Compound & Space group & Functional & Formation energy from the elements [eV atom⁻¹] \\
\hline
Rb2Cu3FeF12 & C2/m, No. 12 & r2SCAN+U & -2.32 \\
LaYGe2 & Amm2 & r²SCAN & -0.92 \\